| Compound | Space group | Method | Calculated smallest direct band-gap energy E_g,dir [eV] | ρ [g/cm³] | Decomposition energy (negative if stable) [meV per atom] |
|---|---|---|---|---|---|
| ScAl₂N₃ | Cmc2₁ | HSE06 | 4.19 | 3.40 | 119 |